Simulation summary

[rev-vdW-DF2] IrH(PF3) adsorbed on Ir(111) (remark: some starts fell apart, so it may be short-lived): shortest bond between an Ir atom of the adsorbate and an Ir atom of the surface = 2.52 Å, d(Ir–P) in the adsorbate = 2.16 Å, d(F–P) in the adsorbate = 1.57 Å, d(Ir–H) in the adsorbate = 1.61 Å